Computed values

Ga$_3$AlPBi$_3$ (space group #8) was studied in PET-OMAD-S (machine-learned potential), where its cell volume per atom equals 28.4 Å³ per atom.
Within PBE+D3(BJ), WMo$_2$VTe$_8$ (space group #6) (+1.2% (001) biaxial strain) is found to have a cell volume per atom of 24.2 Å³ per atom.